substrate-free ZrO₂ film with a thickness of 16 cation layers, cut parallel to the (101) plane of the polar Pca21 crystal, polar axis c, bare, faces named by its polarization as cut; r2SCAN+rVV10 (remark: not checked against measurements; the film left that phase as it relaxed, and what it became depends on the search); average bond length d_avg in cation layer 13 counted from the face on the positive side of the polarization 2.141 Å; average bond length d_avg in cation layer 14 counted from the face on the positive side of the polarization 2.143 Å; average bond length d_avg in cation layer 15 counted from the face on the positive side of the polarization 2.105 Å; average bond length d_avg in cation layer 16 counted from the face on the positive side of the polarization 2.081 Å
substrate-free HfO₂ film with a thickness of 16 cation layers, cut parallel to the (101) plane of the polar Pca21 crystal, polar axis c, bare, faces named by its polarization as cut; r2SCAN+rVV10 (remark: not checked against measurements; the film left that phase as it relaxed, and what it became depends on the search; the phase may yet survive in DFT; a lower form may have been missed); average bond length d_avg in cation layer 13 counted from the face on the positive side of the polarization 2.130 Å; average bond length d_avg in cation layer 14 counted from the face on the positive side of the polarization 2.125 Å; average bond length d_avg in cation layer 15 counted from the face on the positive side of the polarization 2.125 Å; average bond length d_avg in cation layer 16 counted from the face on the positive side of the polarization 2.060 Å